Calculated properties

AlPtCoMn (space group F-43m), neutral Al-site vacancy, cell size N_atoms = 32 by PBEsol+DMFT → maximum dynamically screened moment of a d shell in the paramagnetic state 3.775 μB, largest unscreened (instantaneous) d-shell local moment 3.899 μB
PdPbCs2Cl6 (space group Fm-3m), Cu atom occupying a Pd lattice site, substitution level 1/4 by PBEsol+DMFT → maximum dynamically screened moment of a d shell in the paramagnetic state 1.326 μB, largest unscreened (instantaneous) d-shell local moment 1.508 μB
RuN2 (space group Pnnm) by PBEsol+DMFT → maximum dynamically screened moment of a d shell in the paramagnetic state 0.144 μB, largest unscreened (instantaneous) d-shell local moment 1.467 μB
GaMnGe (space group P4/nmm), Rh atom occupying a Mn lattice site, substitution level 1/8 by PBEsol+DMFT → maximum dynamically screened moment of a d shell in the paramagnetic state 2.041 μB, largest unscreened (instantaneous) d-shell local moment 2.639 μB
FeMnSi (space group P-62m) by PBEsol+DMFT → maximum dynamically screened moment of a d shell in the paramagnetic state 2.803 μB, largest unscreened (instantaneous) d-shell local moment 3.126 μB
TaTi2 (space group P6/mmm) by PBEsol+DMFT → maximum dynamically screened moment of a d shell in the paramagnetic state 0.186 μB, largest unscreened (instantaneous) d-shell local moment 1.660 μB, m*/m_band 1.154
TiNbMnRu (space group F-43m), (110) surface, 4.3 Å film by PBEsol+DMFT → maximum dynamically screened moment of a d shell in the paramagnetic state 2.858 μB, largest unscreened (instantaneous) d-shell local moment 3.216 μB
ZnTiZr4 (110) surface (space group P4/mmm), 4.4 Å slab by PBEsol+DMFT → maximum dynamically screened moment of a d shell in the paramagnetic state 0.188 μB, largest unscreened (instantaneous) d-shell local moment 1.670 μB, m*/m_band 1.041
Zr2Co6B (space group Fm-3m), neutral Zr vacancy, 36-atom cell by PBEsol+DMFT → maximum dynamically screened moment of a d shell in the paramagnetic state 0.366 μB, largest unscreened (instantaneous) d-shell local moment 1.470 μB
InCu4Ti3 (space group P4/mmm) by PBEsol+DMFT → maximum dynamically screened moment of a d shell in the paramagnetic state 0.716 μB, largest unscreened (instantaneous) d-shell local moment 1.757 μB
BaFe2P2O8 (space group R-3) by PBEsol+DMFT → maximum dynamically screened moment of a d shell in the paramagnetic state 3.848 μB, largest unscreened (instantaneous) d-shell local moment 3.868 μB
LiCrP2O7 (space group P21), N substituting for O (site 1 of 7), 1 in 28 by PBEsol+DMFT → maximum dynamically screened moment of a d shell in the paramagnetic state 2.946 μB, largest unscreened (instantaneous) d-shell local moment 3.073 μB